Computed values

* Tl<sub>2</sub>SeBr<sub>6</sub> [I4/m], (101)-oriented surface, film thickness 17.7 Å: HSE electron affinity 4.38 eV
* RbGeF<sub>2</sub>Cl [P2<sub>1</sub>/m], (010)-oriented surface, film thickness 18.0 Å: r2SCAN-L electron affinity 2.19 eV
* AgFeO<sub>2</sub> (silver iron oxide) [C2/c], (001)-oriented surface, film thickness 7.4 Å: HSE (remark: doubtful) electron affinity 3.44 eV
* Sn<sub>3</sub>Se<sub>4</sub> (tin selenide) [C2/m], (110)-oriented surface, film thickness 11.5 Å: optB86b-vdW electron affinity 4.94 eV